Calculated properties

HSE06 hybrid DFT predicts that Pb4Zr3TiO12 in P1 has a theoretical band gap with spin-orbit coupling of 3.70 eV.

HSE06 hybrid DFT gives HfNi2Pd2Sb4Zr2 in No. 6 a theoretical band gap with spin-orbit coupling of 0.00 eV.

HSE06 hybrid DFT gives AuBa2Bi in No. 123 a theoretical band gap with spin-orbit coupling of 0.00 eV.

HSE06 hybrid DFT gives Na3Lu(CO3)3 in Ama2 a theoretical band gap with spin-orbit coupling of 6.92 eV.

HSE06 hybrid DFT gives MgZn7O8 in Cm a theoretical band gap with spin-orbit coupling of 2.81 eV.

r2SCAN meta-GGA gives RuIr2Te6 in C2/m a theoretical band gap with spin-orbit coupling of 0.00 eV.

HSE06 hybrid DFT gives La6PtS2Se3 in No. 12 a theoretical band gap with spin-orbit coupling of 0.00 eV.

r2SCAN meta-GGA gives Hf2Ni2Sn in No. 136 a theoretical band gap with spin-orbit coupling of 0.00 eV.

r2SCAN meta-GGA gives BiPdS in P213 a theoretical band gap with spin-orbit coupling of 0.00 eV.

r2SCAN meta-GGA predicts that Ir9ScTa2 in No. 123 has a theoretical band gap with spin-orbit coupling of 0.00 eV.

r2SCAN meta-GGA predicts that Au4HfZn3 in No. 123 has a theoretical band gap with spin-orbit coupling of 0.00 eV.

r2SCAN+rVV10 gives LaZrTe3 in C2/m a theoretical band gap with spin-orbit coupling of 0.00 eV.